{"compound": "indium(III) arsenate", "space_group": "Cmcm", "method": "r2SCANh", "calculated band gap [eV]": 3.32}
{"compound": "SnLaK", "space_group": "Pnma", "method": "DFT-HSE06", "calculated band gap [eV]": 0.98}
{"compound": "BeK3F5", "space_group": "Fm-3m", "method": "DFT-HSE06", "calculated band gap [eV]": 7.69}
{"compound": "BiBa2Cs2I3", "space_group": "R-3m", "method": "DFT-r2SCAN", "calculated band gap [eV]": 1.50}
{"compound": "lanthanum yttrium oxide", "space_group": "Cm", "method": "DFT-HSE06", "calculated band gap [eV]": 5.09}
{"compound": "PbBPO5", "space_group": "P3121", "method": "DFT-HSE06", "calculated band gap [eV]": 6.01}
{"compound": "ordered KW1.5Mo1.5Se3", "space_group": "P-6", "method": "DFT-HSE06", "calculated band gap [eV]": 0.61}
{"compound": "CsPb2GaO6", "space_group": "C2/m", "method": "DFT-HSE06", "calculated band gap [eV]": 2.91}
{"compound": "ordered Na0.5Li0.5CuS", "space_group": "Pmc21", "method": "DFT-r2SCAN", "calculated band gap [eV]": 1.29}
{"compound": "Ba4Mn3SiO12", "space_group": "R-3m", "method": "DFT-r2SCAN", "calculated band gap [eV]": 1.75}
{"compound": "Tm2Si2O7", "space_group": "C2/m", "method": "DFT-HSE06", "remark": "4f levels left out", "calculated band gap [eV]": 6.75}
{"compound": "ScLiS2", "space_group": "P2/m", "method": "DFT-HSE06", "calculated band gap [eV]": 2.23}
{"compound": "antimony(III) oxyfluoride", "space_group": "Pca21", "method": "an optimally tuned hybrid with spin-orbit coupling", "calculated band gap [eV]": 5.33}
{"compound": "CrCo3O8H4", "space_group": "R3", "method": "DFT-HSE06", "calculated band gap [eV]": 2.80}
{"compound": "TiLi2N2", "space_group": "P42/nmc", "method": "DFT-HSE06", "calculated band gap [eV]": 2.85}
{"compound": "trilithium hexafluoroaluminate", "space_group": "Fm-3m", "method": "PBE0", "calculated band gap [eV]": 9.64}
{"compound": "KLaSiS4", "space_group": "P21/m", "method": "DFT-PBE", "calculated band gap [eV]": 2.68}
{"compound": "K3LuBr6", "space_group": "R-3c", "method": "DFT-HSE06", "calculated band gap [eV]": 5.83}
{"compound": "ordered Ba2.5Sr0.5O5C", "space_group": "P21", "method": "GW (G0W0@r2SCAN)", "calculated band gap [eV]": 5.98}
{"compound": "cesium tetrafluoroargentate(III)", "space_group": "C2/m", "method": "DFT-HSE06", "calculated band gap [eV]": 3.62}
{"compound": "NiTlCl3", "space_group": "Pm-3m", "method": "r2SCAN+U+rVV10", "calculated band gap [eV]": 2.34}
{"compound": "ThScN3", "space_group": "P4/mbm", "method": "DFT-HSE06", "calculated band gap [eV]": 0.00}
{"compound": "PdNa2H2", "space_group": "I4/mmm", "method": "DFT-HSE06", "calculated band gap [eV]": 0.00}
{"compound": "GaMg3N3", "space_group": "R3m", "method": "DFT-HSE06", "calculated band gap [eV]": 2.47}